r2SCAN gives In2WO6 in P-31m (remark: doubtful) a direction-averaged hole mass m_h (harmonic mean) of 1.259 mₑ.
r2SCAN+D3(BJ)-ATM predicts that Rb6OTe2 in Fm-3m has a direction-averaged hole mass m_h (harmonic mean) of 0.703 mₑ.